Simulation summary

HSE06 on r²SCAN geometries run on P63mc phase of ZnO incorporating 1.2×10²¹ Re atoms per cm³ in place of 2.78% of its Zn atoms, periodic array of neutral dopants, at the undoped r2SCAN lattice, site symmetry 1, no spin-orbit coupling (remark: not checked against measurements; another form is close in energy, and other methods may prefer it) finished: calculated mean energy of the lowest majority-spin impurity band in the gap (above the valence band edge) = 0.48 eV, calculated bottom of the lowest majority-spin impurity band in the gap (above the valence band edge) = 0.46 eV, calculated top of the lowest majority-spin impurity band in the gap (above the valence band edge) = 0.51 eV, filling of the lowest majority-spin impurity band in the gap = 100 %, share on Re of the lowest majority-spin impurity band in the gap = 66 %, share on Re's neighbors of the lowest majority-spin impurity band in the gap = 19 %
LAK on r²SCAN+rVV10 geometries run on W-site-doped 2H-WSe2 (P63/mmc) with an atomic ratio Mn/(W + Mn) of 4.17% (6.7×10²⁰ cm⁻³), bulk layered crystal, periodic array of neutral dopants, at the undoped r2SCAN+rVV10 lattice, site symmetry mm2, no spin-orbit coupling (remark: not checked against measurements; another form is close in energy, and other methods may prefer it; the valence band edge is ill-defined) finished: calculated mean energy of the lowest majority-spin impurity band in the gap (above the valence band edge) = 0.20 eV, calculated bottom of the lowest majority-spin impurity band in the gap (above the valence band edge) = 0.13 eV, calculated top of the lowest majority-spin impurity band in the gap (above the valence band edge) = 0.23 eV, filling of the lowest majority-spin impurity band in the gap = 100 %, share on Mn of the lowest majority-spin impurity band in the gap = 10 %, share on Mn's neighbors of the lowest majority-spin impurity band in the gap = 14 %
LAK on r²SCAN geometries run on InAlP2 (P-4m2) doped with carbon to 6.8×10²⁰ cm⁻³ (6.25% of the aluminum sites), ordered alloy, periodic array of neutral dopants, at the undoped r2SCAN lattice, site symmetry m, no spin-orbit coupling (remark: not checked against measurements; another form is close in energy, and other methods may prefer it) finished: calculated mean energy of the lowest majority-spin impurity band in the gap (above the valence band edge) = 0.41 eV, calculated bottom of the lowest majority-spin impurity band in the gap (above the valence band edge) = 0.30 eV, calculated top of the lowest majority-spin impurity band in the gap (above the valence band edge) = 0.49 eV, filling of the lowest majority-spin impurity band in the gap = 100 %, share on C of the lowest majority-spin impurity band in the gap = 31 %, share on C's neighbors of the lowest majority-spin impurity band in the gap = 26 %
r2SCAN run on diamond (Fd-3m) with In on 1.56% of the C sites (2.8×10²¹ cm⁻³), periodic array of neutral dopants, at the undoped r2SCAN lattice, no spin-orbit coupling (remark: not checked against measurements; the valence band edge is ill-defined) finished: calculated mean energy of the lowest majority-spin impurity band in the gap (above the valence band edge) = 0.16 eV, calculated bottom of the lowest majority-spin impurity band in the gap (above the valence band edge) = -0.12 eV, calculated top of the lowest majority-spin impurity band in the gap (above the valence band edge) = 0.99 eV, filling of the lowest majority-spin impurity band in the gap = 100 %, share on In of the lowest majority-spin impurity band in the gap = 27 %, share on In's neighbors of the lowest majority-spin impurity band in the gap = 37 %